DFT results

amorphous Al<sub>2</sub>O<sub>3</sub> film with TiN(001) top and bottom electrodes and 5.2 × 10¹⁴ cm⁻² of extra oxygen, O atom (bonded to 1 Ti at 1.80 Å and 2 Al at 1.88 to 1.96 Å; 1.9 Å into the amorphous Al2O3 from the electrode's outer plane) in a stack / DFT-r2SCAN (remark: one small model of the interface; the stack has a lower, rebuilt form) / oxygen net charge from Bader partitioning of the ground-state density -1.40 e / number of screening electrons drawn onto the core-hole atom in states within roughly 1 eV of the Fermi energy 0.00
Cl on O's site in amorphous In-Zn oxide (In:Zn = 2:1), mean over sites / DFT-HSE06 (remark: a learned potential made the glass; not checked against measurements) / V_O filling energy per ½Cl<sub>2</sub> (charge +2 vacant, +1 occupied, ε<sub>F</sub> at the CBM, negative if energy is released) -1.28 eV
the reaction cyclo[CH(SiI3)CHCHCHCH]* → cyclo[CH(SiI2)CHCHCHCH]* + I* on Si-terminated IrSi(011) (axes b < a < c) / harmonic transition-state theory on optB88-vdW//rev-vdW-DF2 (remark: the same calculation in rev-vdW-DF2 missed its lab check on barriers) / log10 k<sub>f</sub>(200 °C) in s⁻¹ 8.7 / log10 k<sub>f</sub>(300 °C) in s⁻¹ 9.5 / log10 k<sub>f</sub>(400 °C) in s⁻¹ 10.1 / log10(k<sub>rev</sub>/s⁻¹) at 300 °C, per site at unit coverages -8.5 / log10 of the reactive sticking coefficient at 300 °C 0.0
initially bare α-quartz SiO2(0001), closed by siloxane bridges, after adsorbing 4.9 HBr per nm², 1.44 nm² cell / r2SCAN+rVV10 (remark: a rebuilt layer, which a real surface needn't reach; from a provisional projection) / bond-averaged Br-Si ICOHP for added Br atoms with Si coordination number 1 -6.70 eV / ⟨ICOBI⟩(Br–Si), added Br, CN_Si = 1 0.85